First-principles data

C (space group Fd-3m), substitutional gold impurity (Au_C), charge -1, spin 1, about C3v symmetry, nucleus: C with 4 C at 1.51 to 1.55 Å, 3.99 Å from the atom with the most spin, mean of 3 alike by DD-PBE0 on HSE06 geometries → isotropic ¹³C hyperfine coupling a 10.9 MHz, axial ¹³C hyperfine coupling b (A∥ = a + 2b) 1.20 MHz, net spin on the atom (in its Voronoi cell) 0.019 electrons